Calculated properties

- Na4UO5 in I4/m: r²SCAN ratio of bulk to shear moduli (K/G) 1.44, speed of longitudinal sound waves 4.60 km s⁻¹, transverse sound velocity 2.76 km s⁻¹, mean sound speed 3.05 km s⁻¹, Debye temperature 387 K, κL,min 1.0 W/(m·K)
- SrPd3Rh4O12 in Im-3: r²SCAN (remark: metallic, and in good metals electrons carry most of the heat) ratio of bulk to shear moduli (K/G) 2.84, speed of longitudinal sound waves 6.60 km s⁻¹, transverse sound velocity 3.23 km s⁻¹, mean sound speed 3.63 km s⁻¹, Debye temperature 489 K, κL,min 1.5 W/(m·K)
- BiFeSc4 in C2/c: r²SCAN (remark: metallic, and in good metals electrons carry most of the heat) ratio of bulk to shear moduli (K/G) 2.98, speed of longitudinal sound waves 3.96 km s⁻¹, transverse sound velocity 1.91 km s⁻¹, mean sound speed 2.14 km s⁻¹, Debye temperature 225 K, κL,min 0.54 W/(m·K)
- Cu3Ga2Sr2 in C2/m: r²SCAN (remark: metallic, and in good metals electrons carry most of the heat) ratio of bulk to shear moduli (K/G) 2.99, speed of longitudinal sound waves 3.75 km s⁻¹, transverse sound velocity 1.80 km s⁻¹, mean sound speed 2.03 km s⁻¹, Debye temperature 219 K, κL,min 0.54 W/(m·K)